Computed values

[r²SCAN] InGaZnO4 (amorphous, low density, 5.24 g/cm³), O atom (neighbours Zn at 2.12 Å (which has 4 O), In at 2.12 Å (5 O), In at 2.16 Å (3 O), Zn at 2.27 Å (4 O); 2.98 Å from the defect) at an O vacancy holding one H (charge 0; as H on metal; the missing O was bonded to 1 In, 1 Ga and 1 Zn; nearest metals In at 1.5 Å, Ga at 1.8 Å, Zn at 2.2 Å, Zn at 3.4 Å and Zn at 3.5 Å) (remark: a learned potential made the glass; this form is never the stable one in HSE06): atomic s spin population ρs in the PAW sphere = 0.006 electrons, p spin population ρp inside the atom's PAW sphere = 0.037 electrons
[r²SCAN] amorphous gallium zinc oxide with an atomic Ga:Zn ratio of 2:1, O atom (neighbours Ga at 1.84 Å (which has 3 O), Zn at 1.88 Å (3 O), Zn at 1.97 Å (4 O); 2.92 Å from the defect) at an O vacancy holding one H (charge 0; as H on metal; the missing O was bonded to 3 Ga; nearest metals Ga at 2.2 Å, Ga at 2.3 Å, Ga at 2.4 Å, Ga at 2.7 Å and Zn at 3.0 Å) (remark: a learned potential made the glass; this form is never the stable one in HSE06): atomic s spin population ρs in the PAW sphere = 0.007 electrons, p spin population ρp inside the atom's PAW sphere = 0.083 electrons
[r²SCAN] amorphous gallium zinc oxide with an atomic Ga:Zn ratio of 1:1, Zn atom (neighbours O at 1.93, 2.02 and 2.02 Å; nearest metal Zn at 2.65 Å; 1.85 Å from the defect) at an O vacancy holding one H (charge 0; as H on metal; the missing O was bonded to 1 Ga and 3 Zn; nearest metals Zn at 1.8 Å, Ga at 1.9 Å, Zn at 1.9 Å, Zn at 2.0 Å and Zn at 3.7 Å) (remark: a learned potential made the glass; it may ionize in a larger cell; this form is never the stable one in HSE06): atomic s spin population ρs in the PAW sphere = 0.079 electrons, p spin population ρp inside the atom's PAW sphere = 0.063 electrons, l = 2 spin population in the atom's PAW augmentation sphere = 0.004 electrons
[HSE06 on r2SCAN geometries] amorphous In-Ga-Zn oxide (In:Ga:Zn = 1:4:1), In atom (neighbours O at 2.06, 2.11, 2.15, 2.16 and 2.25 Å; nearest metal Zn at 3.07 Å; 4.35 Å from the defect) at an O vacancy with one H 3.7 Å away (charge 0; as H on metal; the missing O was bonded to 3 Ga; the metals nearest to the vacant site are Ga at 1.5 Å, Zn at 2.1 Å, Ga at 2.6 Å, Ga at 3.1 Å and In at 4.0 Å) (remark: a learned potential made the glass; this form is never the stable one in HSE06): atomic s spin population ρs in the PAW sphere = 0.002 electrons, p spin population ρp inside the atom's PAW sphere = 0.001 electrons, l = 2 spin population in the atom's PAW augmentation sphere = 0.001 electrons
[r²SCAN] amorphous indium gallium oxide with an atomic In:Ga ratio of 1:1, In atom (neighbours O at 2.11, 2.11, 2.13, 2.17, 2.27 and 2.37 Å; nearest metal In at 3.16 Å; 4.71 Å from the defect) at an O vacancy holding one H (charge 0; as H on metal; the missing O was bonded to 2 In and 1 Ga; nearest metals Ga at 2.0 Å, In at 2.0 Å, In at 2.1 Å, In at 3.7 Å and Ga at 3.7 Å) (remark: a learned potential made the glass; it may ionize in a larger cell; this form is never the stable one in HSE06): atomic s spin population ρs in the PAW sphere = 0.006 electrons, p spin population ρp inside the atom's PAW sphere = 0.001 electrons, l = 2 spin population in the atom's PAW augmentation sphere = 0.001 electrons
[HSE06 on r2SCAN geometries] amorphous phase of In-Ga-Zn-O with 1:1:2 cation stoichiometry, In atom (neighbours O at 2.03, 2.10, 2.11 and 2.17 Å; nearest metal Ga at 2.65 Å; 2.31 Å from the defect) at an O vacancy holding one H (charge 0; as H on metal; the missing O was bonded to 1 In and 2 Zn; nearest metals Zn at 1.7 Å, Zn at 2.0 Å, In at 2.3 Å, Zn at 3.0 Å and Zn at 3.1 Å) (remark: a learned potential made the glass; this form is never the stable one in HSE06): atomic s spin population ρs in the PAW sphere = 0.061 electrons, p spin population ρp inside the atom's PAW sphere = 0.063 electrons, l = 2 spin population in the atom's PAW augmentation sphere = 0.020 electrons
[LAK on r2SCAN geometries] amorphous In-Ga oxide (In:Ga = 2:1), In atom (neighbours O at 2.13, 2.14, 2.17, 2.20, 2.24 and 2.62 Å; nearest metal Ga at 3.01 Å; 4.86 Å from the defect) at an O vacancy holding one H (charge 0; as H on metal; the missing O was bonded to 2 In and 2 Ga; nearest metals Ga at 1.9 Å, Ga at 2.1 Å, In at 2.2 Å, In at 2.6 Å and Ga at 3.4 Å) (remark: a learned potential made the glass; the structure isn't a minimum in HSE06; it may ionize in a larger cell; this form is never the stable one in HSE06): atomic s spin population ρs in the PAW sphere = 0.005 electrons, p spin population ρp inside the atom's PAW sphere = 0.003 electrons, l = 2 spin population in the atom's PAW augmentation sphere = 0.000 electrons
[r²SCAN] amorphous gallium zinc oxide with an atomic Ga:Zn ratio of 5:1, O atom (neighbours Ga at 1.81 Å (which has 4 O), Ga at 1.87 Å (3 O), Ga at 2.12 Å (5 O); 3.41 Å from the defect) at an O vacancy holding one H (charge 0; as H on metal; the missing O was bonded to 2 Ga and 2 Zn; nearest metals Zn at 1.8 Å, Ga at 1.9 Å, Ga at 2.0 Å, Zn at 2.2 Å and Ga at 3.3 Å) (remark: a learned potential made the glass; it may ionize in a larger cell; this form is never the stable one in HSE06): atomic s spin population ρs in the PAW sphere = 0.010 electrons, p spin population ρp inside the atom's PAW sphere = 0.038 electrons
[r²SCAN] amorphous In-Ga-Zn oxide (In:Ga:Zn = 10:1:1), In atom (neighbours O at 2.10, 2.17, 2.24 and 2.35 Å; nearest metal In at 3.16 Å; 2.08 Å from the defect) with the most spin in its sphere at an O vacancy holding one H (charge 0; as H on metal; the missing O was bonded to 2 In and 1 Ga; nearest metals In at 2.1 Å, Ga at 2.2 Å, In at 2.4 Å, Zn at 3.8 Å and In at 3.9 Å) (remark: a learned potential made the glass; it may ionize in a larger cell; this form is never the stable one in HSE06): atomic s spin population ρs in the PAW sphere = 0.159 electrons, p spin population ρp inside the atom's PAW sphere = 0.077 electrons, l = 2 spin population in the atom's PAW augmentation sphere = 0.000 electrons
[HSE06 on r2SCAN geometries] amorphous indium zinc oxide with an atomic In:Zn ratio of 1:1, In atom (neighbours O at 2.10, 2.17, 2.18 and 2.20 Å; H at 1.83 Å; nearest metal In at 3.25 Å; 1.83 Å from the defect) at an O vacancy holding one H (charge 0; as H on metal; the missing O was bonded to 3 In; nearest metals In at 2.0 Å, In at 2.3 Å, Zn at 2.8 Å, In at 2.8 Å and Zn at 3.2 Å) (remark: a learned potential made the glass; it may ionize in a larger cell; this form is never the stable one in HSE06): atomic s spin population ρs in the PAW sphere = -0.002 electrons, p spin population ρp inside the atom's PAW sphere = 0.000 electrons, l = 2 spin population in the atom's PAW augmentation sphere = 0.003 electrons
[r²SCAN] amorphous In-Ga oxide (In:Ga = 1:2), In atom (neighbours O at 2.14, 2.14, 2.15, 2.21 and 2.29 Å; nearest metal Ga at 3.20 Å; 3.0 Å from the defect) at an O vacancy holding one H (charge 0; as H on metal; the missing O was bonded to 1 In and 2 Ga; nearest metals Ga at 1.7 Å, In at 2.1 Å, Ga at 2.4 Å, In at 3.0 Å and Ga at 3.6 Å) (remark: a learned potential made the glass; it may ionize in a larger cell; this form is never the stable one in HSE06): atomic s spin population ρs in the PAW sphere = 0.023 electrons, p spin population ρp inside the atom's PAW sphere = 0.012 electrons, l = 2 spin population in the atom's PAW augmentation sphere = 0.005 electrons
[LAK on r2SCAN geometries] amorphous In-Zn oxide (In:Zn = 2:1), In atom (neighbours O at 2.00, 2.13, 2.15, 2.17 and 2.17 Å; nearest metal Zn at 2.98 Å; 4.38 Å from the defect) at an O vacancy holding one H (charge 0; as H on metal; the missing O was bonded to 3 In; nearest metals In at 2.1 Å, In at 2.2 Å, In at 2.8 Å, In at 2.9 Å and In at 3.5 Å) (remark: a learned potential made the glass; the structure isn't a minimum in HSE06; this form is never the stable one in HSE06): atomic s spin population ρs in the PAW sphere = -0.002 electrons, p spin population ρp inside the atom's PAW sphere = -0.002 electrons, l = 2 spin population in the atom's PAW augmentation sphere = 0.000 electrons
[r²SCAN] amorphous phase of In-Ga-Zn-O with 1:3:6 cation stoichiometry, Zn atom (neighbours O at 1.92, 1.95, 2.15 and 2.37 Å; nearest metal In at 2.81 Å; 1.94 Å from the defect) at an O vacancy with one H 2.8 Å away (charge 0; as H on metal; the missing O was bonded to 2 In, 1 Ga and 1 Zn; the metals nearest to the vacant site are In at 1.2 Å, Zn at 1.9 Å, Ga at 2.5 Å, In at 3.2 Å and Zn at 3.4 Å) (remark: a learned potential made the glass; it may ionize in a larger cell; this form is never the stable one in HSE06): atomic s spin population ρs in the PAW sphere = 0.028 electrons, p spin population ρp inside the atom's PAW sphere = 0.023 electrons, l = 2 spin population in the atom's PAW augmentation sphere = 0.013 electrons
[HSE06 on r2SCAN geometries] amorphous In-Ga-Zn oxide (In:Ga:Zn = 5:1:6), O atom (neighbours Ga at 1.97 Å (which has 5 O), Zn at 2.01 Å (4 O), In at 2.19 Å (4 O), In at 2.27 Å (4 O); 2.77 Å from the defect) at an O vacancy with one H 3.5 Å away (charge 0; as H on metal; the missing O was bonded to 3 In; the metals nearest to the vacant site are In at 2.0 Å, In at 2.3 Å, In at 2.5 Å, In at 2.8 Å and Zn at 3.4 Å) (remark: a learned potential made the glass; it may ionize in a larger cell; this form is never the stable one in HSE06): atomic s spin population ρs in the PAW sphere = 0.007 electrons, p spin population ρp inside the atom's PAW sphere = 0.058 electrons
[LAK on r2SCAN geometries] amorphous indium gallium oxide with an atomic In:Ga ratio of 3:1, In atom (neighbours O at 2.09, 2.11, 2.17 and 2.21 Å; H at 1.86 Å; nearest metal Ga at 3.40 Å; 1.86 Å from the defect) at an O vacancy with one H 2.6 Å away (charge 0; as H on metal; the missing O was bonded to 2 In and 1 Ga; the metals nearest to the vacant site are Ga at 1.9 Å, In at 2.3 Å, In at 2.3 Å, Ga at 3.0 Å and In at 3.4 Å) (remark: a learned potential made the glass; this form is never the stable one in HSE06): atomic s spin population ρs in the PAW sphere = -0.006 electrons, p spin population ρp inside the atom's PAW sphere = -0.001 electrons, l = 2 spin population in the atom's PAW augmentation sphere = 0.006 electrons
[HSE06 on r2SCAN geometries] amorphous phase of In-Ga-Zn-O with 1:1:4 cation stoichiometry, Zn atom (neighbours O at 1.88, 1.92 and 2.03 Å; nearest metal Zn at 2.64 Å; 1.77 Å from the defect) at an O vacancy with one H 2.3 Å away (charge 0; as H on metal; the missing O was bonded to 1 In and 3 Zn; the metals nearest to the vacant site are Zn at 1.7 Å, Zn at 1.8 Å, Zn at 1.8 Å, In at 2.3 Å and Ga at 3.6 Å) (remark: a learned potential made the glass; it may ionize in a larger cell; this form is never the stable one in HSE06): atomic s spin population ρs in the PAW sphere = 0.031 electrons, p spin population ρp inside the atom's PAW sphere = 0.047 electrons, l = 2 spin population in the atom's PAW augmentation sphere = 0.013 electrons
[LAK on r2SCAN geometries] amorphous indium zinc oxide with an atomic In:Zn ratio of 1:5, In atom (neighbours O at 2.07, 2.08, 2.13, 2.14 and 2.18 Å; nearest metal Zn at 2.82 Å; 5.03 Å from the defect) at an O vacancy holding one H (charge 0; as H on metal; the missing O was bonded to 2 In and 1 Zn; nearest metals Zn at 2.0 Å, In at 2.1 Å, In at 2.6 Å, Zn at 2.8 Å and Zn at 3.0 Å) (remark: a learned potential made the glass; it may ionize in a larger cell; this form is never the stable one in HSE06): atomic s spin population ρs in the PAW sphere = 0.003 electrons, p spin population ρp inside the atom's PAW sphere = 0.003 electrons, l = 2 spin population in the atom's PAW augmentation sphere = 0.001 electrons
[HSE06 on r2SCAN geometries] amorphous In2O3, O atom (neighbours In at 2.10 Å (which has 4 O), In at 2.14 Å (6 O), In at 2.17 Å (5 O), In at 2.52 Å (6 O); 2.51 Å from the defect) at an O vacancy with one H 3.3 Å away (charge 0; as H on metal; the missing O was bonded to 3 In; the metals nearest to the vacant site are In at 1.6 Å, In at 2.1 Å, In at 2.4 Å, In at 3.1 Å and In at 3.8 Å) (remark: a learned potential made the glass; this form is never the stable one in HSE06): atomic s spin population ρs in the PAW sphere = 0.008 electrons, p spin population ρp inside the atom's PAW sphere = 0.055 electrons
[r²SCAN] amorphous phase of In-Ga-Zn-O with 1:3:2 cation stoichiometry, H atom (neighbours Ga at 1.67 Å (which has 3 O), Zn at 1.75 Å (3 O); nearest O at 2.79 and 2.94 Å) at an O vacancy holding one H (charge 0; as H on metal; the missing O was bonded to 2 Ga and 1 Zn; nearest metals Ga at 2.0 Å, Zn at 2.0 Å, Ga at 2.1 Å, Ga at 3.4 Å and Zn at 3.9 Å) (remark: a learned potential made the glass; this form is never the stable one in HSE06): atomic s spin population ρs in the PAW sphere = 0.013 electrons
[LAK on r2SCAN geometries] amorphous phase of In-Ga-Zn-O with 3:2:1 cation stoichiometry, Zn atom (neighbours O at 1.87, 1.94, 2.05 and 2.14 Å; nearest metal Ga at 2.91 Å; 2.15 Å from the defect) at an O vacancy with one H 3.1 Å away (charge 0; as H on metal; the missing O was bonded to 2 In and 2 Ga; the metals nearest to the vacant site are Zn at 2.2 Å, In at 2.2 Å, In at 2.3 Å, In at 2.5 Å and Ga at 3.6 Å) (remark: a learned potential made the glass; it may ionize in a larger cell; this form is never the stable one in HSE06): atomic s spin population ρs in the PAW sphere = 0.002 electrons, p spin population ρp inside the atom's PAW sphere = 0.005 electrons, l = 2 spin population in the atom's PAW augmentation sphere = 0.013 electrons
[LAK on r2SCAN geometries] amorphous Ga2O3, Ga atom (neighbours O at 1.85, 1.87, 1.89 and 2.06 Å; nearest metal Ga at 2.61 Å; 5.06 Å from the defect) at an O vacancy holding one H (charge 0; as H on metal; the missing O was bonded to 3 Ga; nearest metals Ga at 1.5 Å, Ga at 2.0 Å, Ga at 3.0 Å, Ga at 3.2 Å and Ga at 3.3 Å) (remark: a learned potential made the glass; this form is never the stable one in HSE06): atomic s spin population ρs in the PAW sphere = 0.053 electrons, p spin population ρp inside the atom's PAW sphere = 0.048 electrons, l = 2 spin population in the atom's PAW augmentation sphere = 0.013 electrons
[LAK on r2SCAN geometries] amorphous phase of In-Ga-Zn-O with 4:2:3 cation stoichiometry, In atom (neighbours O at 2.08, 2.08, 2.10, 2.18 and 2.26 Å; nearest metal Ga at 3.13 Å; 5.1 Å from the defect) at an O vacancy holding one H (charge 0; as H on metal; the missing O was bonded to 3 In and 1 Zn; nearest metals In at 1.9 Å, In at 2.4 Å, Zn at 2.5 Å, In at 2.6 Å and Zn at 3.6 Å) (remark: a learned potential made the glass; it may ionize in a larger cell; this form is never the stable one in HSE06): atomic s spin population ρs in the PAW sphere = 0.004 electrons, p spin population ρp inside the atom's PAW sphere = 0.002 electrons, l = 2 spin population in the atom's PAW augmentation sphere = 0.000 electrons
[LAK on r2SCAN geometries] amorphous gallium zinc oxide with an atomic Ga:Zn ratio of 1:2, Zn atom (neighbours O at 1.90, 1.93 and 1.99 Å; H at 1.71 Å; nearest metal Zn at 2.90 Å; 1.71 Å from the defect) at an O vacancy holding one H (charge 0; as H on metal; the missing O was bonded to 1 Ga and 2 Zn; nearest metals Zn at 1.7 Å, Ga at 1.9 Å, Zn at 2.3 Å, Zn at 3.2 Å and Zn at 3.4 Å) (remark: a learned potential made the glass; it may ionize in a larger cell; this form is never the stable one in HSE06): atomic s spin population ρs in the PAW sphere = 0.010 electrons, p spin population ρp inside the atom's PAW sphere = 0.015 electrons, l = 2 spin population in the atom's PAW augmentation sphere = 0.008 electrons
[LAK on r2SCAN geometries] amorphous gallium zinc oxide with an atomic Ga:Zn ratio of 1:5, Zn atom (neighbours O at 1.91, 1.92 and 1.98 Å; nearest metal Zn at 2.60 Å; 1.93 Å from the defect) at an O vacancy holding one H (charge 0; as H on metal; the missing O was bonded to 4 Zn; nearest metals Zn at 1.9 Å, Zn at 1.9 Å, Zn at 2.2 Å, Zn at 2.7 Å and Zn at 2.9 Å) (remark: a learned potential made the glass; it may ionize in a larger cell; this form is never the stable one in HSE06): atomic s spin population ρs in the PAW sphere = 0.050 electrons, p spin population ρp inside the atom's PAW sphere = 0.050 electrons, l = 2 spin population in the atom's PAW augmentation sphere = 0.011 electrons